Computed values

* La3InN (lanthanum indium nitride) (Cmcm): r2SCAN ρ 6.59 g/cc, energy relative to competing phases 121 meV atom⁻¹, atomization energy per atom 4.71 eV per atom, density of states at the Fermi level 0.71 per eV per atom [observed: La3InN (cubic, Pm-3m): density 6.821 g/cm³ (calculated from X-ray lattice parameter)]
* La7Mo7O30 (R-3): r2SCAN+rVV10 ρ 6.21 g/cc, energy relative to competing phases -1 meV atom⁻¹, atomization energy per atom 6.52 eV per atom
* SrNi4As2 (R-3m): r2SCAN+rVV10 ρ 7.32 g/cc, energy relative to competing phases 43 meV atom⁻¹, atomization energy per atom 4.47 eV per atom, density of states at the Fermi level 0.58 per eV per atom
* ZrBr (zirconium monobromide) (R-3m): r2SCAN+D4 ρ 5.57 g/cc, energy relative to competing phases -47 meV atom⁻¹, density of states at the Fermi level 0.15 per eV per atom